| compound | space group | theory | result |
|---|---|---|---|
| hexagonal PaHCl2 | P6_3/mmc | r²SCAN+rVV10 | DOS at EF with SOC 0.04 per eV per atom |
| MgPd4Pt4 | I4/mmm | r2SCAN meta-GGA | DOS at EF with SOC 1.00 per eV per atom |
| trigonal Ti4Co2Pt3 | P-3m1 | r2SCAN meta-GGA | DOS at EF with SOC 0.54 per eV per atom; atomisation energy per atom including spin-orbit effects 5.49 eV atom⁻¹ |
| rhombohedral ScIr2Ga4 | R-3m | r2SCAN meta-GGA | DOS at EF with SOC 0.43 per eV per atom |
| tetragonal La8RhIr5 | I-4 | r2SCAN meta-GGA | DOS at EF with SOC 0.58 per eV per atom; atomisation energy per atom including spin-orbit effects 5.58 eV atom⁻¹ |
| tetragonal Ti2NiIr2CuAl2 | P-4m2 | r2SCAN meta-GGA | DOS at EF with SOC 0.41 per eV per atom; atomisation energy per atom including spin-orbit effects 5.50 eV atom⁻¹ |
| triclinic Zr3WMn8 | P1 | r2SCAN meta-GGA | DOS at EF with SOC 0.66 per eV per atom; atomisation energy per atom including spin-orbit effects 4.23 eV atom⁻¹ |
| Ba2GeTe5 | Pnma | r²SCAN+rVV10 | DOS at EF with SOC 0.15 per eV per atom |